Calculated properties

* wurtzite AlN (P63mc), O on N's site next to Si on Al's site, charge +1, spin 1/2, about Cs symmetry, nucleus: Al with 4 N at 1.88 to 1.91 Å, 2.99 Å from the atom with the most spin, mean of 2 alike: DD-PBE0 on HSE06 geometries (remark: this charge is never the stable one; the isotropic part lacks core polarization) ²⁷Al Fermi contact coupling A_iso 5.69 MHz, axial part b of the aluminum-27 hyperfine interaction (A∥ = A_iso + 2b) 1.14 MHz
* gaseous CoCp(CO)(NMe3)⁺, doublet, cation of: carbonyl(cyclopentadienyl)(trimethylamine)cobalt: ωB97X-D3(BJ) Co partial atomic charge (Hirshfeld) 0.18 e, Cp ligand charge (Hirshfeld) 0.26 e, Hirshfeld charge of the carbonyl ligand 0.14 e, Hirshfeld charge on the trimethylamine ligand 0.42 e, Co Hirshfeld spin population 0.97, sum of Hirshfeld atomic spin populations over the Cp ligand 0.02
* adsorbate-free Ge(100) with buckled Ge-Ge dimers in a p(2×2) arrangement, N atom (in C9H17N2Zr; bonded to 2 C and Zr) of the adsorbed product of the step ZrCp(NMe2)3 → Zr(C5H5)(NMe2)2* + NMe2*, coverage 0.78 per nm²: r²SCAN+rVV10 (remark: the product may have lower forms) minimum bond distance r_min(N–C) 1.44 Å, longest N–C bond length 1.46 Å, bond length d(N-Zr) 2.01 Å, height above the topmost non-hydrogen atom of the adsorbate-free surface 2.5 Å
* reaction Sc(N(CH3)2)3(g) + SiHCl3(g) → ScSi(s) + 14/5 CH3NCH2(g) + 1/5 HCN(g) + 1/2 H2(g) + 1/5 CH4(g) + 3 HCl(g): ωB97M-V with measured sublimation enthalpies and rev-vdW-DF2's formation energy of the solid (remark: this method missed its lab check) Δ_rH(298 K) 4.48 eV